First-principles data

[DFT (PBEsol)] Cr8Ru5, (10-11)-oriented slab, roughly 8 Å in thickness, outermost Cr sites occupied by Ta: vacuum work function = 4.31 eV
[rVV10] Ge2OF4 [Cc], neutral H in an interstitial position, 28-atom simulation cell: net μ_spin per cell = 1 μ_B